Zr5TaC4 (P3m1) | PBE | density of states within about 0.2 eV of the Fermi energy 0.533 states/eV per atom